Simulation summary

[GGA-PBEsol] orthorhombic Fe3Ni2(001) surface in Pmna, no. 53, thickness t = 11.3 Å: vacuum work function = 4.69 eV
[GGA-PBEsol] orthorhombic HfTiSi2O8 in Immm, no. 71, neutral missing O atom (VO) (next to 1 Hf, 1 Si and 1 Ti), supercell size: 48 atoms, reference: pure elements (remark: doubtful): defect formation enthalpy ΔHf = 5.60 eV
[GGA-PBEsol] Mg5Pd4Sn in P4/mmm, (110) surface, 8.8 Å film: vacuum work function = 4.06 eV
[r²SCAN] cubic Pd3Ag2S(001) surface in P4_132, no. 213, thickness t = 3.6 Å: vacuum work function = 4.50 eV
[DFT-LDA] tetragonal LaRuSn3 in I4mm, no. 107: calculated energy gap = 0.00 eV [measured: LaRuSn3 (Pr3Rh4Sn13 type, Pm-3n): band gap = 0 eV (a metal, no gap)]
[r2SCAN+rVV10] rhombohedral Ti3Nb2Al2(0001) surface in R-3m, no. 166, thickness t = 13.3 Å (remark: doubtful: it includes the strain energy of another functional's geometry): γ_surf = 2.71 J m⁻²
[GGA-PBEsol] Ru2AlSi in P4/mmm, (110) surface, 6.2 Å film (remark: doubtful): density of electronic states g(E) within roughly 0.2 eV on either side of the Fermi level = 0.725 states/eV per atom
[HSE] Mo6GaSi in Pm-3, As substituting for Si, 1 in 4: density of electronic states g(E) within roughly 0.4 eV on either side of the Fermi level = 0.381 states/eV per atom